Crystal	Space group	Case	Method	Remark	Result
Au2SnS2Se	Cmc21	-	LDA	-	calculated smallest direct gap 0.922 eV
Pd3Cu2In2	R-3m	-0.5% biaxial strain parallel to (0001)	r²SCAN+SOC	-	density of states within about 0.2 eV of the Fermi level 0.338 states/eV per atom
BaCoO2	Cmme	-0.75% biaxial strain in the (010) plane	PBEsol+DMFT	-	largest lasting moment of a d shell in the paramagnet 2.861 μB; largest instantaneous moment of a d shell 2.890 μB
FeSn2C6P6	P-31m	-	r²SCAN+rVV10	doubtful	hole mass (harmonic mean over directions) 0.355 m_e